Calculated properties

Compound, Case, Method, Remark, Result
gas-phase ligand exchange Ta((CH3)3CN)(N(CH3)2)3 + Si2H6 → TaH((CH3)3CN)(N(CH3)2)2 + CH3N(CH3)SiH2SiH3, -, ωB97X-D3(BJ), -, Ta-H distance (new bond in the first product) 1.82 Å; Ta-H Mayer bond order (new bond in the first product) 0.98; Hirshfeld charge on the Ta in the first product 0.59 e; Si-N distance (new bond in the second product) 1.72 Å; Si-N Mayer bond order (new bond in the second product) 1.12; Hirshfeld charge on the Si at the reaction site in the second product 0.26 e
MoI3/Mo(110), -, optB88-vdW//rev-vdW-DF2, "the same calculation in rev-vdW-DF2 missed its lab check; a bond is so stretched that an adsorbate may be little more than its pieces; some starts fell apart, so it may be short-lived", "adsorption energy (negative if bound) -6.96 eV; formation energy (against Mo(s), HI(g) and H2(g)) -6.37 eV"
Cl atom loss from gaseous IrH2Cl to form IrH2, -, CCSD(T)//ωB97X-D3(BJ), not checked against measurements, bond dissociation energy at 0 K 3.38 eV
non-crystalline InGaZnO4 formed by cooling at 270 kelvin per picosecond, "16 non-hydroxyl O atoms (those within 4 Å of the defect) at an O vacancy holding two H (charge +2; as one H on metal and a hydroxyl; the missing O was bonded to 2 In and 2 Zn; nearest metals Zn at 1.7 Å, Zn at 1.9 Å, In at 2.9 Å, In at 3.4 Å and Ga at 3.5 Å)", r²SCAN, "not checked against measurements; a learned potential made the glass; includes a lasting rearrangement of the glass; without the cell's charged background, about 0.2 eV higher per unit of positive charge", mean initial-state O 1s binding-energy shift (relative to the same atoms without the defect) 0.05 eV